Calculated properties

[HSE06-D3(BJ)] β-Si3N4(0001) with 6.0 NH2 and 6.0 NH per nm², band of the symmetric Si-N stretch of NH bonded to two Si (mixed with the rock of CH3 bonded to Si; symmetric Si-C stretch of CH3 bonded to Si; one mode per cell) at the reacting site after the step N-H* + SiMe3Cl → N-SiMe2Cl* + CH4, 1.5 nm² cell (remark: such values missed their lab check in r2SCAN+rVV10; the product may have lower forms; less sure, as it couples to atoms that were held): harmonic wavenumber = 730 cm-1
[rev-vdW-DF2] bond-breaking step Si2H6* → SiH3SiH2* + H* on iodine-precovered molybdenum (321), 6.3 I nm⁻², 1.11 nm² of surface per periodic cell (remark: the layer rearranges into a higher form than its reference, and a lower one may exist; the saddle is mainly another motion than the bond's breaking): Si-H distance in the transition state (breaking bond) = 1.90 Å, magnitude of the transition state's imaginary frequency (rigid slab) = 528 cm-1, net Bader charge on the adsorbate in the transition state = -0.93 e, zero-point correction to the forward barrier = -0.07 eV
[rev-vdW-DF2] Ni(tmeda)Cl2* + AlH2* → Ni(tmeda)Cl* + AlH2Cl* on the Al-terminated NiAl(100) surface, tmeda: tetramethylethylenediamine (remark: this method missed its lab check; the barrier may be too low, as DFT didn't follow the whole path; the barrier may be far too high, as the path may not begin at the reactant's lowest pose): activation barrier from the separately adsorbed reactants = 0.88 eV
[r2SCAN+rVV10] orthorhombic Sb2Se3 in Pnma, interstitial Pd: Bader charge of the Pd atom (defect charge +4) = 0.22 e, Bader charge of the Pd atom (defect charge +2) = 0.10 e, Bader charge of the Pd atom (defect charge 0) = -0.12 e, Bader charge of the Pd atom (defect charge -2) = -0.28 e